Mg4Au4AlGa3 in P-43m; PET-OMAD-S (machine-learned potential); compression modulus: 73 GPa
CuGeAsTe in R3m; DFT-LDA; compression modulus: 67 GPa
cadmium diphosphide in I4$_1$22; PET-OMAD-S (machine-learned potential); compression modulus: 51 GPa
CaGeTe$_2$ in R$\bar{3}$m; GGA-PBEsol; compression modulus: 47 GPa
CaScNi$_2$Al$_4$ in Amm2; MACE-MPA-0 (machine-learned potential); compression modulus: 78 GPa
Mo$_2$Al$_3$ in C2/m; HSE; compression modulus: 171 GPa
MoNi3 in Pmmm; MACE-MPA-0 (machine-learned potential); compression modulus: 209 GPa
HfRh2Cu in P4/mmm; MACE-MPA-0 (machine-learned potential); compression modulus: 210 GPa
SrSnTeO$_6$ in P312; vdW-DF2; compression modulus: 84 GPa
Sr$_3$CaRuN$_4$ in P1; SevenNet-0 (machine-learned potential) (remark: doubtful: it relaxed to a cell whose proportions differ from the given one's by over 8%); compression modulus: 43 GPa
HfZrNbTe$_6$ in P3m1; rVV10; compression modulus: 32 GPa
Ga$_2$AlP$_2$As in I$\bar{4}$m2; GFN1-xTB (tight binding); compression modulus: 65 GPa
NiAuAl2 in R3m; PET-OMat-S (machine-learned potential); compression modulus: 118 GPa
LiIn$_2$AsTe$_2$ in I$\bar{4}$m2; BEEF-vdW; compression modulus: 30 GPa
YScSi$_2$O$_7$ in C2; GGA-PBEsol; compression modulus: 151 GPa
ZnSbAs in P3m1; PET-OMAD-S (machine-learned potential); compression modulus: 60 GPa
Mg$_3$La$_3$CuAu$_2$Zn$_3$ in Imm2; PET-OMat-S (machine-learned potential); compression modulus: 59 GPa
Y$_4$AgZn in P4/mmm; GGA-PBEsol; compression modulus: 55 GPa
Ti$_2$Si$_2$TeSe in P4mm; PET-MAD-S 1.6 (machine-learned potential) (remark: doubtful: it relaxed to a cell whose proportions differ from the given one's by over 8%); compression modulus: 49 GPa
In2Ga2AlSb5 in Imm2; PET-OMAD-S+D3(BJ) (machine-learned potential); compression modulus: 50 GPa
MgCo2P2 in I4/mmm; SevenNet-l3i5 (machine-learned potential); compression modulus: 154 GPa
CaYAgGa in F$\bar{4}$3m; PET-MAD-S 1.6 (machine-learned potential); compression modulus: 52 GPa
CuZnGe in F$\bar{4}$3m; GGA-PBEsol; compression modulus: 99 GPa
InCdBiCl$_6$ in P312; PET-OMAD-S (machine-learned potential); compression modulus: 17 GPa